Simulation summary

rhombohedral Sn2Si7C (space group R3m, no. 160) by DFT-HSE06 (remark: doubtful: it includes the strain energy of another functional's geometry) → E_f 0.25 eV per atom
hexagonal LaPdSi (space group P63/mmc, no. 194) by MS-PBEl (remark: doubtful: it includes the strain energy of another functional's geometry) → E_f -0.90 eV per atom
trigonal ScPbIO6 (space group P312, no. 149) by MACE-MPA-0 (machine-learned potential) → E_f -1.65 eV per atom
BaPd2Ga (space group P63/mmc) by DFT-PBEsol → E_f -0.66 eV per atom
monoclinic Nb3Ta2N5 (space group Cm, no. 8) by DFT-r2SCAN → E_f -1.37 eV per atom
cubic CrRuIrGa (space group F-43m, no. 216) by DFT-PBEsol (remark: not the ground state) → E_f -0.24 eV per atom
rhombohedral TaW6 (space group R-3, no. 148) by PET-OMat-S (machine-learned potential) → E_f -0.05 eV per atom
rhombohedral V7Co6 (space group R-3m, no. 166) by MACE-MPA-0 (machine-learned potential) → E_f -0.17 eV per atom
orthorhombic HfTa2Zr3GaBi2 (space group Amm2, no. 38) by MACE-MPA-0 (machine-learned potential) → E_f -0.24 eV per atom
tetragonal YRh3P (space group I4mm, no. 107) by DFT-r2SCAN → E_f -1.00 eV per atom
MnIr2Ni6 (space group P-1) by DFT-r2SCAN (remark: not the ground state) → E_f -0.06 eV per atom
tetragonal VCu8 (space group I4/mmm, no. 139) by DFT-HSE06 (remark: not the ground state; doubtful: it includes the strain energy of another functional's geometry) → E_f 0.05 eV per atom